Computed values

ordered Ga0.75Al0.25P in No. 215, Be substitutional on Ga (BeGa), an ordered alloy / DD-RSH-CAM / dNN(Be–P) at q = -1 2.21 Å / Be off-site displacement, q = -1 0.00 Å